Se<sub>3</sub>Sn<sub>2</sub>Te<sub>3</sub>Ti in Cm / LDA / density of states within about 0.2 eV of the Fermi level: 0.369 states/eV per atom
AsSb5 in Cm, -2.4% biaxial strain in the (001) plane / MS-B86bl / density of states within about 0.2 eV of the Fermi level: 0.132 states/eV per atom
Ru<sub>2</sub>V<sub>3</sub> in C2/m / MACE-MPA-0 (machine-learned potential) / formation energy: -0.26 eV per atom
Ge3Si3C4 in R3m, at 4 GPa / rev-vdW-DF2 / volume: 12.7 Å³ per atom
ordered In<sub>0.8</sub>Al<sub>0.2</sub>P<sub>0.8</sub>Sb<sub>0.2</sub> in R3m / GFN1-xTB (tight binding) / volume: 26.4 Å³ per atom
MoRh<sub>8</sub>Ta in Cmmm, +2% (001) biaxial strain / MS-B86bl / density of states within about 0.2 eV of the Fermi level: 1.047 states/eV per atom
AgAu<sub>5</sub>Sb in P4/mmm, -4.5% (100) biaxial strain / PET-OMat-S (machine-learned potential) / energy relative to the unstrained cell: 23.58 meV/atom / mean in-plane stress, positive in tension: -4.354 GPa
Hf2TlC in P63/mmc / PET-OMAD-S (machine-learned potential) / volume: 17.4 Å³ per atom
TaReTe4 in Pmma / rev-vdW-DF2 / median energy of the optical transitions: 2.927 eV / energy relative to the Pmmn order: 3.391 meV/atom
HfS<sub>2</sub>SnTe<sub>2</sub> in P-3m1 / vdW-DF2 / volume: 29.9 Å³ per atom
cadmium(II) selenide (CdSe) in R-3m, same cell size and shape as CdTe / r2SCAN+D3(BJ) / calculated band gap: 1.00 eV; vs observed: unstrained CdSe (hexagonal, P63mc): band gap = 1.7 eV
CsCl-type ruthenium monoaluminide / r2SCAN-L / density of states within about 0.2 eV of the Fermi level: 0.801 states/eV per atom / mean Fermi velocity: 5.483 10⁵ m/s
NiTa<sub>4</sub> in I4/m / PET-OMat-S (machine-learned potential) / volume: 16.9 Å³ per atom
CsCl-type MnPd, -1.2% (001) biaxial strain / WC (remark: not the ground state) / orbital moment of the most magnetic element: 0.016 μB / mean in-plane stress, positive in tension: 0.584 GPa
HfS<sub>2</sub>Se<sub>2</sub>Sn in C2/m / r²SCAN / density of states within about 0.2 eV of the Fermi level: 0.106 states/eV per atom
CoMn<sub>4</sub>Ni<sub>3</sub> in Fmm2 / PBEsol / density of states within about 0.4 eV of the Fermi level: 1.044 states/eV per atom / largest spin moment on one atom: 2.345 μB
GaVO4 in P2/c / r²SCAN (remark: doubtful) / hole mass (harmonic mean over directions): 1.112 m_e
scheelite SrWO4 in I41/a / r²SCAN / volume: 14.8 Å³ per atom
C<sub>7</sub>Ge<sub>8</sub>Si in P3m1, at a pressure of 1.5 GPa / GFN1-xTB (tight binding) / volume: 13.8 Å³ per atom
Nb2V3Mo in R-3m, on the lattice of Nb2Cr3Mo / HSE06 / calculated band gap: 0.00 eV
CoGa<sub>2</sub>MgRh<sub>4</sub> in P4/mmm, sheared by +3.6% between the [001] and [110] axes / LDA (VWN) / magnetic moment: 0.38 μB per atom
FePd<sub>2</sub> in Pnma / EAM (force field) / shear modulus (Hill average): 57.37 GPa / Young's modulus (Hill average): 156.6 GPa / Poisson's ratio (Hill average): 0.365 / longitudinal speed of sound in a polycrystal: 4.995 km/s / transverse speed of sound in a polycrystal: 2.305 km/s / elastic Debye temperature: 322.5 K
bromoform (CHBr<sub>3</sub>) in P6<sub>3</sub>, at a pressure of 8 GPa / rVV10 / electron effective mass: 0.69 electron masses
Ni3Li3Ga2 in Pmmm / r²SCAN / formation energy: -0.23 eV per atom